alpha-SnO in P4/nmm, K on Sn's site, with the pure elements as reservoirs; r2SCAN+rVV10 with HSE06 band edges (remark: an unsure finite-size correction; not converged with the cell's size; not checked against measurements); formation energy ΔE$_{f}$ with the Fermi level at the center of the bandgap: -1.02 eV; q minimizing the formation energy E$_{f}$(q) at E$_{F}$ = E$_{g}$/2 above the VBM: -1 e